Computed values

Calculations on the complex formed by a H interstitial defect and an O-for-N substitution (H(i)–O(N)) in wurtzite AlN (space group P63mc, hexagonal) (net spin moment: 1 μB for charge +1, 0 μB for charge 0) with DD-r2SCAN (remark: one charge is never the lowest (negative U)) yield a configuration-coordinate difference ΔQ between the q = +1 and q = 0 equilibrium geometries of 1.56 amu^½ Å and a peak atomic displacement for the +1/0 charge-state pair of 0.33 Å.

With DD-r2SCAN, we obtain for a Pd-for-Ga substitution (PdGa) in zinc-blende GaAs (space group F-43m, cubic) (net spin moment: 2 μB for charge -1, 1 μB for charge -2) (remark: the spin is unsure) a configuration-coordinate difference ΔQ between the q = -1 and q = -2 equilibrium geometries of 2.85 amu^½ Å and a peak atomic displacement for the -1/-2 charge-state pair of 0.10 Å.

With DFT (r2SCAN), we obtain for C on Si's site next to a vacancy of Si in 4H-SiC (space group P63mc) (on the hexagonal site of Si and the quasi-cubic site of Si, net spin 2 μB at charge 0 and 3 μB at charge -1, in a metastable form at charge 0) (remark: may be a broken-symmetry spin state; the spin is unsure) a configuration-coordinate difference ΔQ between the q = 0 and q = -1 equilibrium geometries of 0.59 amu^½ Å and a peak atomic displacement for the 0/-1 charge-state pair of 0.06 Å.

Calculations on the complex formed by a H interstitial defect and a Hf-for-Al substitution (H(i)–Hf(Al)) in alpha-Al2O3 (net spin moment: 0 μB for charge 0, 1 μB for charge -1) with DFT (r2SCAN) yield a configuration-coordinate difference ΔQ between the q = 0 and q = -1 equilibrium geometries of 1.26 amu^½ Å and a peak atomic displacement for the 0/-1 charge-state pair of 0.12 Å.

Calculations on the complex formed by a F interstitial defect and a P-for-N substitution (F(i)–P(N)) in wurtzite GaN (space group P63mc, hexagonal) (net spin moment: 0 μB for charge +1, 1 μB for charge 0) with DD-r2SCAN (remark: one charge is never the lowest (negative U)) yield a configuration-coordinate difference ΔQ between the q = +1 and q = 0 equilibrium geometries of 6.02 amu^½ Å and a peak atomic displacement for the +1/0 charge-state pair of 0.83 Å.

Calculations on H_i at the SiO2/Al0.25Ga0.75N interface for both polarities of Al0.25Ga0.75N (3.4 Å into the Al0.25Ga0.75N from interface 1, the metal face, (0001), of Al0.25Ga0.75N against SiO2, bonded to 1 N at charge +1, bonded to 2 Al + 1 Ga at charge -1) with hybrid DFT (HSE06) (remark: one site in one model; its depth differs with its charge; this method missed its lab check; includes rebonding) yield a configuration-coordinate difference ΔQ between the +1 and -1 charge states of 8.4 amu^½ Å.

Calculations on a H interstitial defect (H(i)) in cuprite Cu2O (overall spin moment 1 μB when the defect charge is 0, 0 μB when it is -1, metastable arrangement when it is 0) with HISS yield a configuration-coordinate difference ΔQ between the q = 0 and q = -1 equilibrium geometries of 6.08 amu^½ Å and a peak atomic displacement for the 0/-1 charge-state pair of 0.81 Å.

With DFT (r2SCAN), we obtain for the complex formed by a F-for-O substitution and a C-for-O substitution (FO–CO) in low quartz (SiO2) (net spin moment: 0 μB for charge +1, 1 μB for charge 0) a configuration-coordinate difference ΔQ between the q = +1 and q = 0 equilibrium geometries of 2.33 amu^½ Å and a peak atomic displacement for the +1/0 charge-state pair of 0.21 Å.

With hybrid DFT (HSE06), we obtain for the complex formed by a Si interstitial and a Pt substitutional (Si(i)–Pt(Si)) in diamond cubic Si (space group Fd-3m, cubic) (net spin moment: 1 μB for charge +1, 0 μB for charge 0) (remark: it has rearranged away from the named sites) a configuration-coordinate difference ΔQ between the q = +1 and q = 0 equilibrium geometries of 1.20 amu^½ Å and a peak atomic displacement for the +1/0 charge-state pair of 0.09 Å.

Calculations on an oxygen–indium divacancy (VO–VIn) in bixbyite In2O3 (space group Ia-3, cubic) (In site surrounded by 6 O atoms averaging 2.19 Å away, m_tot(q = +2) = 1 μB, m_tot(q = +1) = 0 μB) with HISS (remark: one charge is never the lowest (negative U)) yield a configuration-coordinate difference ΔQ between the q = +2 and q = +1 equilibrium geometries of 3.41 amu^½ Å and a peak atomic displacement for the +2/+1 charge-state pair of 0.14 Å.

With DD-r2SCAN, we obtain for a Zr vacancy (VZr) in zircon (ZrSiO4) (net spin moment: 1 μB for charge -1, 0 μB for charge -2) (remark: one charge is never the lowest (negative U)) a configuration-coordinate difference ΔQ between the q = -1 and q = -2 equilibrium geometries of 2.21 amu^½ Å and a peak atomic displacement for the -1/-2 charge-state pair of 0.19 Å.

Calculations on Pd on C's site in C (space group Fd-3m) (net spin 2 μB at charge 0 and 3 μB at charge -1) with DFT (r2SCAN) (remark: the spin is unsure) yield a configuration-coordinate difference ΔQ between the q = 0 and q = -1 equilibrium geometries of 1.01 amu^½ Å and a peak atomic displacement for the 0/-1 charge-state pair of 0.10 Å.